Calculations on PdPtSi2 in Pmc21 (biaxial ε_∥ = -2%, (001) plane) with PBE yield a lattice constant a of 3.487 Å, a lattice constant b of 5.977 Å, a lattice constant c of 5.754 Å, a density of 9.906 g/cm³, a mean distance to the nearest neighbour of 2.446 Å and a shortest distance from Pt to its first shell of neighbours of 2.437 Å.
With PBEsol, we obtain for ZrNbSr2O6 in P4/mmm (at 12 gigapascals) a lattice constant a of 5.643 Å, a lattice constant c of 3.991 Å, a density of 5.950 g/cm³, a mean distance to the nearest neighbour of 2.143 Å and a mean distance from the Zr site to its 6 nearest neighbours of 2.019 Å.
Calculations on Zr2LaKO6 in I-42m (biaxial ε_∥ = +1.2%, (001) plane) with r2SCAN yield a lattice constant a of 5.815 Å, a lattice constant c of 8.353 Å, a density of 5.367 g/cm³, a mean distance to the nearest neighbour of 2.208 Å, a shortest distance from Zr to its first shell of neighbours of 2.088 Å and a longest distance from Zr to its first shell of neighbours of 2.120 Å.
Calculations on GeSi2O6 in C2 (biaxial ε_∥ = -2%, (001) plane) with PBEsol yield a lattice constant a of 8.494 Å, a lattice constant b of 4.832 Å, a lattice constant c of 5.550 Å, a density of 3.277 g/cm³, a mean distance to the nearest neighbour of 1.638 Å and a shortest distance from Ge to its first shell of neighbours of 1.739 Å.